Ba9Ga4 in I4/m, (101) surface, 10.4 Å film
functional: BEEF-vdW
remark: doubtful: it includes the strain energy of another functional's geometry
E_surf: 0.34 J m⁻²

orthorhombic B4RuU in Cmmm, (010)-oriented surface, 14.0 Å film
functional: r2SCAN
E_surf: 2.91 J m⁻²

trigonal Cd3HgS2Te2 in P3m1, (11-20)-oriented surface, 4.4 Å film
functional: HSE06
E_surf: 0.14 J m⁻²

Hf4ZrFe5 in P4/mmm, (101) surface, 9.1 Å film
functional: PBEsol
E_surf: 2.91 J m⁻²

orthorhombic C2KNa in Pnma, (010)-oriented surface, 13.6 Å film
functional: PBEsol
E_surf: 0.45 J m⁻²

Sc2Cu2Sn in Cmmm, (110) surface, 11.9 Å film
functional: r2SCAN+SOC
E_surf: 1.56 J m⁻²

UOs2 in P63/mmc, (10-10) surface, 14.0 Å film
functional: optPBE-vdW
remark: doubtful: it includes the strain energy of another functional's geometry
E_surf: 2.62 J m⁻²

Rb2Pt3S4 in Fmmm, (110) surface, 11.0 Å film
functional: optPBE-vdW
remark: doubtful: it includes the strain energy of another functional's geometry
E_surf: 0.91 J m⁻²

tetragonal Ir3Si in I4/mcm, (101)-oriented surface, 4.4 Å film
functional: HSE06
remark: doubtful: it includes the strain energy of another functional's geometry
E_surf: 2.57 J m⁻²

tetragonal AuNiPt4 in P4/mmm, (101)-oriented surface, 10.7 Å film
functional: r2SCAN+rVV10
remark: doubtful: it includes the strain energy of another functional's geometry
E_surf: 2.15 J m⁻²

trigonal Co2La6Rh in P-31m, (11-20)-oriented surface, 13.9 Å film
functional: rMS-RPBEl
remark: doubtful: it includes the strain energy of another functional's geometry
E_surf: 0.83 J m⁻²

trigonal Ge2O6Zr in P-31m, (11-20)-oriented surface, 9.8 Å film
functional: r2SCAN
E_surf: 1.40 J m⁻²